Calculated properties

SnSb (Pmna), (100) face, 9.0 Å thick film
functional: GGA-PBEsol
remark: doubtful
average DOS within approximately ±0.2 eV of the Fermi level: 0.466 states/eV per atom

TiNb2Mo2N5 (P3m1), neutral V_{Nb} center (site 1 of 2), 40-atom cell, μi = μi(pure element)
functional: GGA-PBE
defect formation enthalpy ΔHf: 2.6 eV

C40 TaSi2 (P6222), (0001) surface, 11.0 Å film
functional: SevenNet-l3i5 (machine-learned potential)
E_surf: 1.7 J/m²

Hf3Ge2 (P4/mbm), Al_{Ge} center, substitution level 1/12
functional: LAK
average DOS within approximately ±0.4 eV of the Fermi level: 0.561 states/eV per atom

Li5AlO4 (Pmmn), (010) surface, 12.8 Å film
functional: TPSS
remark: doubtful: it includes the strain energy of another functional's geometry
E_surf: 0.9 J/m²

LuThAl6 (P-6m2), (11-20) surface, 6.3 Å film
functional: r2SCAN+D3(BJ)-ATM
E_surf: 1.6 J/m²

HfGeO4 (I-4m2), (100) surface, 5.7 Å film
functional: HSE06@PBE
computed electronic band gap: 4.3 eV

AuCuSn2 (P3m1), neutral Cu_{Sn} center (site 4 of 6), 36-atom cell, μi = μi(pure element)
functional: PET-MAD-S 1.6 (machine-learned potential)
defect formation enthalpy ΔHf: 1.3 eV